r²SCAN run on orthorhombic NiPtCo2Fe2 (Amm2, orthorhombic), (010) surface plane, 5.5 Å thick film finished: calculated energy gap = 0.0 eV
PET-MAD-S 1.6+D3(BJ) (machine-learned potential) run on cubic Hg4TeSe3 (P-43m, cubic) finished: polycrystalline shear wave velocity = 1.221 km/s, θD from elastic constants = 131.2 K